[HSE] rutile germania (No. 136), germanium-site aluminum paired with an oxygen vacancy, charge 0, spin 1/2, about C2v symmetry, nucleus: O with 3 Ge at 1.87 to 1.91 Å, 1.88 Å from the atom with the most spin, mean of 2 alike (remark: this charge is never the stable one): ¹⁷O principal hyperfine coupling constant (smallest in magnitude) = -20.4 MHz, ¹⁷O principal hyperfine coupling constant (middle by magnitude) = -20.5 MHz, largest-magnitude principal value of the ¹⁷O hyperfine tensor = -32.8 MHz, core spin-polarisation contribution to A_iso(¹⁷O) = 2.85 MHz
[r2SCAN+rVV10] bare GaN(10-10), band of the antisymmetric deformation of CH3 bonded to Si (6 modes per cell) at the reacting site after the step SiMe3(NMe2) → SiMe3* + NMe2*, 1.0 nm² cell (remark: not checked against measurements; the product may have lower forms): IIR per cell (E ⊥ surface) = 7.2 km/mol
[r2SCAN ΔSCF] amorphous gallium zinc oxide with an atomic Ga:Zn ratio of 5:1, Ga atom (neighbours O at 1.85, 1.89, 1.91 and 1.93 Å; nearest metal Ga at 3.05 Å; 3.97 Å from the defect) at an O vacancy (charge +2; the missing O was bonded to 3 Ga; nearest metals Ga at 1.9 Å, Ga at 2.8 Å, Ga at 2.9 Å, Ga at 3.1 Å and Ga at 3.6 Å) (remark: not checked against measurements; a learned potential made the glass; includes a lasting rearrangement of the glass; without the cell's charged background, about 0.2 eV higher per unit of positive charge): ΔBE(Ga 2p) relative to the Ga mean in the defect-free film = 0.71 eV
[r2SCAN+rVV10//rev-vdW-DF2] reaction Rh(acac)3(g) + 15/16 Si2H6(g) → Rh(s) + 15/8 SiH3OC(CH3)(CHC(CH3)(O))(g) + 9/8 CHCOH(g) + 1.406 C2H4(g) + 9/16 CO2(g), acac: acetylacetonate (remark: this method missed its lab check, putting depositions too far uphill): reaction energy without zero-point or thermal corrections = 3.90 eV, reaction free energy at 200 °C with each gas at 1 bar = 1.12 eV, reaction free energy at 300 °C with each gas at 1 bar = 0.59 eV, reaction free energy at 400 °C with each gas at 1 bar = 0.06 eV
[r2SCAN+rVV10//rev-vdW-DF2] the reaction AlH(CH3)2* → Al(CH3)2* + H* on Al/Ni-terminated NiAl(110) precovered with 7.5 Cl per nm², 0.94 nm² cell (remark: the same calculation in rev-vdW-DF2 missed its lab check on clean surfaces' barriers; the saddle has no imaginary mode on a rigid slab; the saddle is mainly another motion than the bond's breaking): transition-state level on the energy profile, with the gas-phase reactant as zero = -1.85 eV, TS energy shift, covered minus clean surface, gas-referenced = 0.19 eV
[r2SCAN-D4/SMD//B3LYP-D4] Si-O bond breaking by F⁻(aq) in SiO2 modeled as a SiF3-OSi(OH)3 cluster, microsolvated by 6 extra waters, 1 mol/L etchant, associative route, not the most favorable path found (remark: this method missed its lab check): maximum Gibbs energy rise from the reactants or any minimum to a later transition state at 25 °C = 31.4 kJ/mol
[HSE06-D3(BJ)//r2SCAN+rVV10] a-SiO2, 1.4 free OH per square nanometre, reaction Si* + NbCl5(g) → [1 Nb in Si's place, with 1 Cl adsorbed]* + SiCl4(g) at a top Si atom (originally bonded to 4 O), 1.45 nm² supercell (remark: not checked against measurements; a state may be metastable; one patch of a glass that a learned potential made; the site is in a strained three-membered ring; the surface is metastable, as it has a lower form): reaction energy of the conversion = -0.16 eV
[r²SCAN] tetragonal N2 Ta1 Ti1 (No. 141), silver interstitial migration, alloy with an ordered atomic arrangement (remark: not checked against measurements): migration energy along [100] = 0.92 eV, Em (3D) = 0.98 eV, transition-state solution energy of Ag, highest saddle, vs. elemental bulk Ag = 11.92 eV, relative energy of the true interstitial configuration, referenced to the most stable configuration with the atom on a host site = 0.13 eV, direct interstitial hopping barrier (no intermediate substitutional configuration) = 0.78 eV
[rev-vdW-DF2] reaction Ti(CH3)Cl3* + AlCl2* → Ti(CH3)Cl2* + AlCl3* on the Al-terminated Al3Ti(110) surface (remark: this method puts whole depositions too far uphill): surface reaction energy ΔE, each adsorbate in its own cell = 0.19 eV
[B3LYP-D4/C-PCM] second transition state in the aqueous oxidation of the Si-H bond of SiF3-H by H2O2 with F⁻, 3 further explicit waters, etchant at 1 mol/L, its parts already together, multistep oxidation; at this point: Si-O forms and H transfer: internuclear distance of the scissile Si–H bond to the leaving group = 1.465 Å, imag. freq. (abs. value) = 43 cm⁻¹, r(Si–O, forming) = 2.806 Å, bond angle between the attacking and departing groups = 71 °
[DD-PBE0 on HSE06 geometries] monoclinic zirconium dioxide (No. 14), zirconium-site niobium, charge -1, spin 1, about C1 symmetry, nucleus: O with 3 Zr at 2.14 to 2.22 Å and 1 Nb at 2.27 Å, 2.27 Å from the atom with the most spin: ¹⁷O hyperfine coupling (Axx + Ayy + Azz)/3 = 1.56 MHz, uniaxial hyperfine constant b of the oxygen-17 nucleus (A∥ = a + 2b) = 1.01 MHz, nuclear quadrupole coupling constant of ¹⁷O = -1.17 MHz, Voronoi atomic spin population ρ = 0.045 electrons
[harmonic transition-state theory on optB88-vdW//rev-vdW-DF2] dissociation of adsorbed HCOOH to adsorbed HCOO and H on Ru(0001) with 2.5 preadsorbed acetylacetonate ligands per nm², 1.59 nm² cell, acac: acetylacetonate (remark: the same calculation in rev-vdW-DF2 missed its lab check on clean surfaces' barriers; any barrier to entering the layer is left out): log10(sr) at 300 °C, with sr the reactive sticking coefficient without blocking by the layer = -0.1
[optB88-vdW//rev-vdW-DF2] Si2H6 adsorbate on Si-terminated NiSi2(111) bearing 15.6 Ni atoms nm⁻², supercell area of 1.15 nm² (remark: the same calculation in rev-vdW-DF2 missed its lab check on clean surfaces; the surface itself rearranges; an adsorbate has partly split; it binds differently on the clean surface): adsorption energy difference from the bare surface (positive if weaker) = -1.75 eV
[HSE06//r2SCAN+rVV10] Ge(111) surface with each top-layer Ge bonded to one H, after 14.4 O/nm² are adsorbed, 1.25 nm² supercell (remark: a rebuilt layer, which a real surface needn't reach; r2SCAN+rVV10 missed its lab check on level shifts): change in vacuum level on surface modification, aligned to the potential in the slab interior = 0.99 eV
[r2SCAN+rVV10] surface-hydroxylated m-HfO2(001) (7.6 OH_br/nm²), surface O atom (bonded to 2 Hf; accepting an H bond from N; 0.8 Å below the adsorbate-free surface's top heavy atom) beside reacted Sn(NMe2)4 (turned into C8H25N4Sn (with H from the slab, on Hf and O)), adsorbed at a surface density of 0.95 × 10¹⁴ per cm² (remark: other products may be lower): min. O-Hf bond distance = 1.99 Å, maximum bond distance r_max(O–Hf) = 2.03 Å, hydrogen-bond distance to the H of the donor N–H group = 1.60 Å
[PBE0-D3(BJ)/SMD//B3LYP-D4 with no outer waters] the aqueous half-reaction [WOF(OH)3]⁻ + H2O + H⁺ + e⁻ ⇌ [WF(OH)4(H2O)]⁻ (remark: the same calculation in ωB97M-V/SMD missed its lab check; the method's mean absolute error on like measurements is 0.38 V): E⁰ vs. standard hydrogen electrode = -1.32 V
[r2SCAN + T-matrix] bixbyite indium(III) oxide, indium-site gold, In site with S6 symmetry, charge state +2 (remark: not checked against measurements; the defect's scattering is probably a little low; a charged defect's resonance can depend on the cell's size): lowest resonance frequency in phonon scattering from the phase shifts, including broad resonances = 3.7 THz
[DD-PBE0 on HSE06 geometries] HfSiO4 (I41/amd), La on Hf's site next to La on Hf's site, charge -1, spin 1/2, about C2h symmetry, nucleus: Hf with 8 O at 2.07 to 2.33 Å, 4.51 Å from the atom with the most spin, mean of 2 alike: Voronoi atomic spin population ρ = -0.004 electrons
[RPBE] Mo (Im-3m), ordered alloy with Cr on 1 of 16 Mo sites, neutral Mo15Cr cell of symmetry Pm-3m, in tension along [100], other stresses relaxed: Cauchy stress at 1% tensile strain = 3.69 GPa, Cauchy stress at 2.5% tensile strain = 8.74 GPa, Cauchy stress at 5% tensile strain = 15.9 GPa, Cauchy stress at 7.5% tensile strain = 21.5 GPa, Cauchy stress at 10% tensile strain = 25.4 GPa, Cauchy stress at 11.2% tensile strain = 26.2 GPa
[r²SCAN] amorphous 10:1:1 indium-gallium-zinc oxide, O atom (bonded to 3 In and 1 Ga; 3.78 Å from the defect) at interstitial H (charge -1; as a hydroxyl; nearest metals Zn at 2.5 Å, In at 2.6 Å, In at 2.8 Å, In at 2.9 Å and In at 3.3 Å) (remark: such values missed their lab check; a learned potential made the glass; it may ionize in a larger cell; metals trap two of the electrons, and in HSE06 such forms are almost never as stable as charge +1): ¹⁷O quadrupolar coupling constant C_Q = -3.43 MHz, EFG asymmetry parameter η = 0.64
[B2GP-PLYP-D3(BJ)//ωB97X-D3(BJ)] gas-phase dissociative electron attachment e⁻ + NbCl4(NHtBu) → NbCl3(NHtBu) + Cl⁻ (remark: not checked against measurements): thermodynamic threshold energy at 0 K = -0.45 eV
[ωB97M-V/C-PCM//B3LYP-D4] the aqueous cleavage of the Si-H bond of SiH(GeH3)2-H (a cluster model of SiGe) by water (helped by H3PO4), 3 further explicit waters, etchant at 1 mol/L, direct path with no adduct (remark: this method missed its lab check; the change with temperature is unreliable): base-10 logarithm of the per-bond Eyring rate in s⁻¹ at 80 °C and an etchant concentration of 1 mol L⁻¹ = -10.8, base-10 logarithm of the per-bond Eyring rate in s⁻¹ at 160 °C and an etchant concentration of 1 mol L⁻¹ = -8.2
[r2SCAN+rVV10] otherwise bare Si(001)-(2×1), reaction SbH2* → SbH* + H* (decomposition of an adsorbed fragment; the group's H moves to a surface Si atom that is three or more bonds from its site, and its Sb atom bonds to a surface Si atom that is bonded to its site) at the two atoms of one dimer (Si-SbH2 and Si-H), 2.36 nm² supercell (remark: a bare dimer is flat rather than buckled in some state): formed H-Si bond length in the final state (FS) = 1.49 Å, formed Sb-Si bond length in the final state (FS) = 2.60 Å
[CCSD(T) with measured sublimation enthalpies] the reaction Ir(CH2CHCH2)(CO)3(g) + 6 N2O(g) → Ir(s) + 3 CO2(g) + 3 CO(g) + 5/2 H2(g) + 6 N2(g): ΔH_298K for the reaction = -16.97 eV